Calculated properties

formula & space group & case & theory & result \\
\hline
cubic ScMg$_4$Sr & F$\bar{4}$3m, No. 216 & +0.8% uniaxial strain along [110] & GGA-PBEsol & lowest optical phonon at the zone centre (negative if imaginary) 108.9 cm⁻¹ \\
VFeF6 & R-3 & +1% biaxial strain in the (0001) plane & MACE-MPA-0 (machine-learned potential) & lowest optical phonon at the zone centre (negative if imaginary) 32.04 cm⁻¹ \\
orthorhombic Rh$_2$TiHfBa$_2$As$_4$ & C222, No. 21 & - & r²SCAN & lowest optical phonon at the zone centre (negative if imaginary) 67.25 cm⁻¹ \\
rhombohedral CdB$_2$PbO$_6$ & R$\bar{3}$, No. 148 & - & GGA-PBEsol & lowest optical phonon at the zone centre (negative if imaginary) 112.4 cm⁻¹; mean electronic relative permittivity 4.642; long-wavelength refractive index (mean over directions) 2.155; birefringence (extraordinary less ordinary index) -0.276 \\
tetragonal strontium orthoplumbate & I4/mmm, No. 139 & - & GGA-PBEsol & lowest optical phonon at the zone centre (negative if imaginary) -71.30 cm⁻¹; mean electronic relative permittivity 4.679; long-wavelength refractive index (mean over directions) 2.163 \\
tetragonal B$_2$CS & I$\bar{4}$2d, No. 122 & - & r²SCAN & lowest optical phonon at the zone centre (negative if imaginary) 403.8 cm⁻¹; mean electronic relative permittivity 7.433; long-wavelength refractive index (mean over directions) 2.726 \\
Hf2FeCu & Fm-3m & - & GGA-PBEsol & lowest optical phonon at the zone centre (negative if imaginary) 128.8 cm⁻¹ \\
orthorhombic tantalum disilicide & Cmcm, No. 63 & - & GGA-PBEsol & lowest optical phonon at the zone centre (negative if imaginary) 71.98 cm⁻¹ \\
tetragonal AlLi$_8$ & I4/mmm, No. 139 & - & GGA-PBEsol & lowest optical phonon at the zone centre (negative if imaginary) 185.8 cm⁻¹ \\
HfV5 & P-3m1 & - & PET-MAD-S 1.6 (machine-learned potential) & lowest optical phonon at the zone centre (negative if imaginary) 112.7 cm⁻¹ \\
tetragonal AgZr$_4$Hf & P4/mmm, No. 123 & - & HSE & lowest optical phonon at the zone centre (negative if imaginary) 66.34 cm⁻¹ \\
orthorhombic Au$_2$Cs$_3$Br & Immm, No. 71 & at 2 GPa & r²SCAN & lowest optical phonon at the zone centre (negative if imaginary) 16.08 cm⁻¹ \\